DFT results

Q: What does r2SCAN+rVV10 give for amorphous Ag7Ge7Sb25Se61 (remark: a learned potential made the glass)?
A: The harmonic specific heat at 500 K is 0.270 J g⁻¹ K⁻¹ and the harmonic specific heat at 600 K is 0.271 J g⁻¹ K⁻¹.

Task: estimate the r2SCAN+rVV10 result for amorphous As19S44Se37 (remark: a learned potential made the glass).
Answer: mean Z*_As 1.73 e, mean Z*_S -0.58 e and mean Z*_Se -0.21 e

Task: estimate the r2SCAN result for amorphous Si0.91B0.09OxNy (N/(N+O) = 0.24) (remark: a learned potential made the glass).
Answer: static relative permittivity 4.730

Task: estimate the r2SCAN with HSE06's shift result for amorphous La49Hf32Al19 oxide (remark: a learned potential made the glass).
Answer: calculated Tauc band gap 5.489 eV and n (λ = 633 nm) 1.997

Task: estimate the r2SCAN+rVV10 result for amorphous Ti0.56Zr0.44O2 (remark: a learned potential made the glass; this method failed its lab check; its conductivities tend to be low).
Answer: κ at 300 K in the Allen-Feldman model 1.15 W/mK and thermal diffusivity D at T = 300 K 0.433 mm²/s

Task: estimate the r2SCAN result for amorphous Y2O3-HfO2 (48.5 mol% HfO2, balance Y2O3) (remark: a learned potential made the glass).
Answer: static relative permittivity 19.780

Q: What does HSE06 give for interstitial Ni in amorphous InGaZnO4 (remark: this method failed its lab check; a learned potential made the glass; often metastable)?
A: The standard deviation of the (+2/+1) trap level above EV among sites is 0.32 eV.

Task: estimate the r2SCAN with HSE06's shift result for amorphous In0.67Zn0.33O1.335 (remark: a learned potential made the glass).
Answer: n (λ = 633 nm) 2.158

Q: What does r2SCAN+rVV10 give for amorphous Si52H38O10 at 1.826 g/cm³ (remark: a learned potential made the glass)?
A: The elastic modulus is 46.149 GPa, the mean coordination number ⟨r⟩ is 3.672, the average nearest-neighbor bond length is 2.197 Å, the formation energy relative to the pure elements is -0.299 eV/atom and the hydrostatic pressure is 0.899 GPa.

Task: estimate the r2SCAN+rVV10 result for amorphous Ta62Si38 oxide (remark: a learned potential made the glass).
Answer: mean Z*_O -2.19 e, mean Z*_Si 3.87 e and mean Z*_Ta 5.83 e

Q: What does r2SCAN+rVV10 give for amorphous Ta2O5-La2O3-HfO2 (29.1 mol% Ta2O5 and 28.3 mol% La2O3, balance HfO2) (remark: a learned potential made the glass; this method failed its lab check; its conductivities tend to be low)?
A: The κAF(100 K) is 0.377 W/mK, the κAF(150 K) is 0.504 W/mK, the κAF(200 K) is 0.597 W/mK, the κAF(250 K) is 0.664 W/mK, the κAF(400 K) is 0.770 W/mK and the κAF(500 K) is 0.803 W/mK.

Q: What does r2SCAN+rVV10 give for amorphous Si0.72Ca0.28OxNy (N/(N+O) = 0.32) (remark: a learned potential made the glass)?
A: The harmonic specific heat at 100 K is 0.254 J g⁻¹ K⁻¹, the harmonic specific heat at 150 K is 0.404 J g⁻¹ K⁻¹, the harmonic specific heat at 200 K is 0.528 J g⁻¹ K⁻¹, the harmonic specific heat at 250 K is 0.631 J g⁻¹ K⁻¹, the harmonic specific heat at 300 K is 0.715 J g⁻¹ K⁻¹ and the harmonic specific heat at 400 K is 0.840 J g⁻¹ K⁻¹.